K3FeNi2F9 (P63/mmc) by PBE+U => magnetic moment 0.00 μB per atom